PET-OMat-S (machine-learned potential) predicts that CsRbAg₂Br₆ (P4/mmm) (P4/mmm ordered phase, 33% dissimilar pairs) (remark: doubtful: the cells may differ in a second way, such as a distortion that only some of them made, so their differences needn't come from the stated change) has a total-energy difference E − E(ordered I4̄m2) of 6.514 meV per atom.
LDA predicts that RhPdNi₂Si₂ (P4mm) (remark: doubtful: it includes the strain energy of another functional's geometry) has a ΔE_f of -0.74 eV atom⁻¹.
PET-OMAD-S+D3(BJ) (machine-learned potential) predicts that MgCd₂ZnSe₄ (P1) has a cell volume per atom of 25.3 Å^3/atom.
HSE06 predicts that La2Li3AlGe4 (P-4m2) (on the lattice of La2Li3AlSn4) has a DOS near E_F (about ±0.2 eV) of 0.069 states/eV per atom.
r2SCAN gives Pr2ZrO2 (I4/mmm) (remark: doubtful: it relaxed to a cell whose proportions differ from the given one's by over 8%) a ΔE_f of -2.14 eV atom⁻¹.
PBEsol gives Hg₂Mg₃Se₄Te (Imm2) a ΔE_f of -0.75 eV atom⁻¹.
PBEsol predicts that BaSrZr₂O₆ (P4/mmm) has a cell volume per atom of 14.4 Å^3/atom.
PBEsol gives PbN₃I (P2₁/m) a transverse elastic wave velocity in the polycrystal of 1.500 km s⁻¹ and a Debye temperature from elastic wave velocities of 184.7 K.